HgSSn in Cmcm
functional: r²SCAN+rVV10
first-neighbor distance r(Sn–S): 2.59 angstrom
nearest-neighbour Hg–Hg distance: 2.93 angstrom

O8Pd4Sr in R-3m
functional: r2SCAN meta-GGA
remark: without LO-TO splitting
highest optical phonon frequency at Γ: 573 cm^-1

CaAl2Si2-type As2BaMg2, hole-type charge carriers
functional: r²SCAN + SOC
S (600 K, doping 1e+18 cm⁻³): 610 uV/K
S (600 K, doping 1e+19 cm⁻³): 413 uV/K
S (600 K, doping 1e+20 cm⁻³): 228 uV/K
S (600 K, doping 1e+21 cm⁻³): 100 uV/K

Rb2CrO4 in Pnma, holes
functional: HSE06 + SOC
remark: The holes are so heavy that they may hop rather than move in bands, which the calculation assumes
S (300 K, doping 1e+18 cm⁻³): 779 uV/K
S (300 K, doping 1e+19 cm⁻³): 581 uV/K
S (300 K, doping 1e+20 cm⁻³): 384 uV/K
S (300 K, doping 1e+21 cm⁻³): 196 uV/K

Ba2N3W in P-1
functional: r2SCAN meta-GGA
heat capacity per unit mass at constant volume and 298 K: 0.246 J/g·K

BiBrCdS2 in C2/m
functional: r2SCAN meta-GGA
heat capacity per unit mass at constant volume and 298 K: 0.255 J/g·K

SSe2Zn3 in Cc
functional: HSE06 hybrid DFT
ε∞: 5.74
n: 2.40
birefringence: 0.002
normal-incidence reflectance below the band gap: 0.169
optical polarizability: 19.0 Å³ per formula unit

Ge2SSe in Pmc2_1, at a temperature of 600 K
functional: r²SCAN+rVV10
cubic-to-harmonic force ratio in percent at classical thermal displacements: 26
percentage share of four-phonon interactions in the scattering of heat-conducting phonons: 18
coherence contribution to lattice thermal conductivity in percent: 6

NiRuSe4 in P2_1/c
functional: r2SCAN meta-GGA
rms atomic displacement of nickel per Cartesian direction at 0 K: 0.044 angstrom
rms atomic displacement of ruthenium per Cartesian direction at 0 K: 0.031 angstrom
rms atomic displacement of selenium per Cartesian direction at 0 K: 0.036 angstrom

ZnP in P-1, at 600 K
functional: r2SCAN meta-GGA
lattice contribution to the thermal conductivity parallel to a: 3.2 W/m·K
phonon thermal conductivity along b: 3.8 W/m·K
κph ∥ c: 1.6 W/m·K

F8GeSn2 in C2/m, hole-type charge carriers
functional: HSE06 + SOC
S (600 K, doping 1e+18 cm⁻³): 786 uV/K
S (600 K, doping 1e+19 cm⁻³): 588 uV/K
S (600 K, doping 1e+20 cm⁻³): 390 uV/K
S (600 K, doping 1e+21 cm⁻³): 190 uV/K

HgZnSe2 in Pmn21
functional: r²SCAN and r²SCAN+rVV10
ε∞: 8.72
phonon contribution to the static permittivity: 6.18
n: 2.95
birefringence: 0.166
normal-incidence reflectance below the band gap: 0.244
optical polarizability: 17.5 Å³ per formula unit